Computed values

Q: What does r2SCANh give for ReSc6O12 in R-3, No. 148?
A: The computed smallest direct gap is 1.48 eV, the computed band gap with SOC is 1.39 eV, the calculated density is 5.04 g/cm³ and the E_hull (compound itself excluded from the hull) is 5 meV per atom.

Task: estimate the HSE06 result for CsICl2 in R-3m.
Answer: computed smallest direct gap 3.50 eV